| Crystal | Space group | Method | Remark | Formation energy [eV per atom] |
|---|---|---|---|---|
| CdMgPtSb | F-43m, No. 216 | r²SCAN | - | -0.1 |
| Cu2Sn | Fd-3m, No. 227 | PET-OMat-S (machine-learned potential) | - | 0.1 |
| CdHg3SSeTe2 | Amm2, No. 38 | HSE06 | - | -0.3 |
| NbZn2Ga | P4/mmm, No. 123 | MS2 | doubtful: it includes the strain energy of another functional's geometry | -0.3 |
| BaLa2Ir | R3m | r²SCAN | - | -0.5 |
| ZrHgTe2 | R-3m, No. 166 | GGA-PBEsol | - | -0.6 |
| Hf2RhCu3 | P4mm | r2SCAN-L | - | -0.4 |
| L10 ZnPt | P4/mmm | GGA-PBEsol | - | -0.6 |
| Al2Ga2S5Se | C2, No. 5 | rev-vdW-DF2 | doubtful: it includes the strain energy of another functional's geometry | -0.9 |
| ZnB2GeO6 | R-3, No. 148 | RPA@r2SCAN | - | -2.2 |
| Na2GeCl4 | Cmmm, No. 65 | LDA | - | -1.5 |
| Sc2Pd2CuAu | Amm2 | HSE06 | - | -0.8 |
| Ti2Pt3 | C2/m, No. 12 | AM05 | doubtful: it includes the strain energy of another functional's geometry | -0.9 |
| RbLi2ScAs2 | P-3m1, No. 164 | HSE06 | - | -0.9 |
| MnPt5 | Cmmm, No. 65 | SevenNet-0 (machine-learned potential) | - | -0.2 |
| B2PSb | P-4m2 | TM | - | 0.1 |
| Y2H2SeS3 | Pm, No. 6 | rVV10 | - | -1.4 |
| La2InAl | Fm-3m, No. 225 | GGA-PBEsol | - | -0.4 |
| Rh2CuSi2 | P4/mbm, No. 127 | SevenNet-0 (machine-learned potential) | - | -0.6 |
| Ca2Cu4Te3Se | Cm, No. 8 | LDA | - | -0.7 |
| Rb3As | Fm-3m, No. 225 | HSE06 | - | -0.3 |
| Al5P3As2 | I-4m2, No. 119 | LDA | - | -0.5 |
| NaCuHgSnSSe3 | P1, No. 1 | r2SCAN+rVV10 | doubtful: it includes the strain energy of another functional's geometry | -0.5 |
| V4InC2Sb | P-6m2, No. 187 | mBEEF | doubtful: it includes the strain energy of another functional's geometry | -0.4 |